Pd4GeSi3 [P21/m] by SevenNet-0 (machine-learned potential) => G_Hill 26.31 GPa, Hill Young's modulus EH 73.92 GPa, VRH Poisson's ratio 0.405, longitudinal wave velocity of the polycrystalline aggregate 4.559 km s⁻¹, transverse elastic wave velocity in the polycrystal 1.824 km s⁻¹, θD^el 247.8 K